* Si(100)-(2×1):H with one H per dimer atom, reaction Si-H* + Ru(tmm)(CO)3 → Si-Ru(CO)3(tmm·H)* (Ru(tmm)(CO)3 = tricarbonyl(trimethylenemethane)ruthenium) at a full inhibitor layer of butylphosphonic acid (bound by BuPO3H2 + H* → PC4H10O3* + H2; 5.1 per nm²), less one molecule per cell,, supercell area 1.18 nm², p$_{gas}$ = 10 Pa: transition-state theory on optB88-vdW//r2SCAN+rVV10 (remark: not checked against measurements; a surface atom is drawn up, over an unknown barrier; from a constrained structure, not a true saddle; other bonds change too; the final products' energy is unknown; with estimated vibrations) common logarithm of the net per-site reaction rate in s⁻¹ at 150 °C, competition from other reactions ignored -57.9, common logarithm of the net per-site reaction rate in s⁻¹ at 250 °C, competition from other reactions ignored -46.7, common logarithm of the net per-site reaction rate in s⁻¹ at 350 °C, competition from other reactions ignored -39.0
* adsorbate-free Mo(110) surface, ordered monolayer of the carboxylic acid C3H6O2 (R-COOH → RCOO* + ½ H2, R = ethyl), Γ = 3.58 molecules nm⁻², 1/cell: rev-vdW-DF2 (remark: a carboxylate has bent over, and binds through its carbon too) average number of bonds anchoring the adsorbate to the surface 6 per molecule, mean bonding distance between oxygen in the molecule and molybdenum in the surface 2.17 Å, mean bonding distance between carbon in the molecule and molybdenum in the surface 2.41 Å
* alpha-quartz SiO2 [P3221], S on O's site next to Zr on Si's site, charge 0, atom: Zr with 3 O at 1.93 to 1.94 Å and 1 S at 2.40 Å, part of the defect: HSE06 ΔSCF on r2SCAN geometries (remark: such values missed their lab check, which had only other elements) Zr 3d core-level binding energy shift relative to substitutional Zr on the Si site in charge state 0 -0.30 eV
* a-InGaZnO$_{4}$ (cooling rate 3 K/ps), Zn atom (bonded to 4 O at 1.94 to 1.99 Å), pristine, quenched model 1: HSE06 on r2SCAN geometries (remark: such values missed their lab check; a learned potential made the glass) ⁶⁷Zn quadrupole coupling constant (C_Q) -21.1 MHz
* gas-phase SiHFI fragmenting into SiFI and atomic hydrogen: B2GP-PLYP-D3(BJ)//ωB97X-D3(BJ) (remark: not checked against measurements) bond dissociation energy D_0 1.94 eV
* Ge [Fd-3m], Sb on Ge's site at the coherent twin boundary on (111), charge 0, with its carrier, as in a heavily doped crystal: r2SCAN (VASP) relaxation volume far from the fault 18.3 Å3
* polar orthorhombic (Pca21) HfO2 with In on 6.25% of the cation sites and compensating vacancies on 1.56% of the O sites, (111) film at -2% biaxial strain, one quasi-random Hf30In2O63 cell, single domain, axis 1 the long one and 3 along the polarization as counted from fluorite: LDA (remark: not checked against measurements) elastic stiffness constant C$_{11}$ 445 GPa, elastic stiffness constant C$_{22}$ 418 GPa, elastic stiffness constant C$_{33}$ 409 GPa, elastic stiffness constant C$_{23}$ 153 GPa, elastic stiffness constant C$_{13}$ 156 GPa, elastic stiffness constant C$_{12}$ 194 GPa
* Si-Ge bond oxidation by H$_{2}$O$_{2}$ + F⁻ (aqueous, SiGe cluster model Si(GeH$_{3}$)(OH)$_{2}$-GeH$_{3}$), 3 additional explicit water molecules, 1 M preassociated etchant, stepwise oxidation: PBE0-D3(BJ)/SMD//B3LYP-D4 (remark: this method missed its lab check; the change with temperature is unreliable; ωB97M-V's barriers for Ge and SiGe are far above those from measured etch rates) log10 of the Eyring rate constant per bond (s⁻¹) at 80 °C and 1 M preassociated etchant 4.5